Computed values

According to ωB97X-D3(BJ), the prereaction complex for the ligand exchange HfH₃I(g) + AlH₃(g) → HfH₄(g) + AlH₂I(g) (total electron spin 0) has a distance between the Al and I atoms that become bonded in the reaction of 4.78 Å and a Mayer bond order of the new Al–I bond made by the reaction of 0.00.